gaseous CdH2⁺, doublet, cation of: cadmium dihydride / ωB97X-D3(BJ) / Cd-H distance (center to ligand): 1.763 Å / H-Cd-H angle: 127 degrees
gaseous CdH⁻, singlet, anion of: cadmium monohydride / ωB97X-D3(BJ) / Cd-H distance: 1.976 Å